First-principles data

HSE run on GaInPSb (Pmmm) (remark: doubtful: it includes the strain energy of another functional's geometry) finished: formation energy = 0.31 eV/atom
MS1 run on HfNi₄Pt (F4̄3m) (remark: doubtful: it includes the strain energy of another functional's geometry) finished: formation energy = -0.53 eV/atom
PET-MAD-S 1.6 (machine-learned potential) run on BiPd₅Zn (P4/mmm) finished: formation energy = -0.30 eV/atom
r²SCAN run on GeMg₆O₈ (Fm3̄m) finished: formation energy = -2.83 eV/atom
r2SCAN+D3(BJ) run on AgCuS (Ima2) finished: formation energy = -0.14 eV/atom
GGA-PBEsol run on C₂Li₂MgO₆ (R3̄) finished: formation energy = -2.04 eV/atom
HSE run on BeCd₃SeTe₃ (P3m1) finished: formation energy = -0.53 eV/atom
r²SCAN run on AlCuV (P4/nmm) finished: formation energy = -0.22 eV/atom
rVV10 run on C₅H₃At₂N (Fmm2) finished: formation energy = 0.07 eV/atom
GGA-PBEsol run on In2Ge (Fm-3m) finished: formation energy = 0.11 eV/atom
RPA@r2SCAN run on Ba₂Bi₂Sn (Immm) finished: formation energy = -0.81 eV/atom
HSE run on Sb₂WZr₆ (P6̄2m) finished: formation energy = -0.47 eV/atom
WC run on Ge₄SSeSn₄Te₆ (P1̄) (remark: doubtful: it includes the strain energy of another functional's geometry) finished: formation energy = -0.26 eV/atom
AM05 run on AuCs₄O₂RbS (P4/mmm) finished: formation energy = -1.12 eV/atom
SCAN run on As₂Ba₃Sb (P6̄2m) (remark: doubtful: it includes the strain energy of another functional's geometry) finished: formation energy = -1.21 eV/atom
rev-vdW-DF2 run on Ge2S2SeTe (Cm) finished: formation energy = -0.14 eV/atom
GGA-PBEsol run on GeN₈PbSi₄ (I4̄) (remark: doubtful: two programs disagree under PBEsol) finished: formation energy = -0.52 eV/atom
r²SCAN run on YZn3Al2 (Cmmm) finished: formation energy = -0.31 eV/atom
vdW-DF-C09 run on C₃N₂NbZr₄ (R3̄m) (remark: doubtful: it includes the strain energy of another functional's geometry) finished: formation energy = -1.50 eV/atom
r²SCAN run on Co3Ga2Ge (Cmmm), spins ferromagnetic (remark: doubtful: it includes the strain energy of another functional's geometry) finished: formation energy = -0.13 eV/atom
PBEsol+D3(BJ) run on AgCu₇ (P6̄m2) (remark: doubtful: it includes the strain energy of another functional's geometry) finished: formation energy = 0.08 eV/atom
SevenNet-l3i5+D3(BJ) (machine-learned potential) run on C2H6Cl2SSe (P21) (remark: doubtful: it relaxed to a cell whose proportions differ from the given one's by over 8%) finished: formation energy = -0.28 eV/atom
PET-MAD-S 1.6+D3(BJ) (machine-learned potential) run on Cd₂MgS₆Zn₃ (P3m1), P3m1 ordering, 7% unlike pairs finished: formation energy = -1.08 eV/atom
PET-OMat-S (machine-learned potential) run on Br₂GaI (P6₃/mmc) finished: formation energy = -0.47 eV/atom
DFT-LDA run on Al₃Ca₂Ga₅ (P2) (remark: doubtful: it includes the strain energy of another functional's geometry) finished: formation energy = -0.33 eV/atom
r²SCAN run on Ni3AuSn2 (P6/mmm), P6/mmm order with 33% unlike pairs finished: formation energy = -0.11 eV/atom
HSE run on CaK2Se2 (P-3m1) (remark: doubtful: it includes the strain energy of another functional's geometry) finished: formation energy = -1.45 eV/atom
r²SCAN run on Cu₂Rh₇Sr₃ (R3̄m) finished: formation energy = -0.20 eV/atom
GGA-PBEsol run on Cd₂Pb₄Se₃Te₃ (Cm) finished: formation energy = -0.40 eV/atom
MACE-MPA-0 (machine-learned potential) run on CuTa₄Ti₅ (P4/mmm) finished: formation energy = 0.06 eV/atom
GGA-PBEsol run on Fe₂NbZr₂ (Immm) finished: formation energy = -0.19 eV/atom
vdW-DF-C09 run on Al₃LaNi₄ (R3̄m) (remark: doubtful: it includes the strain energy of another functional's geometry) finished: formation energy = -0.53 eV/atom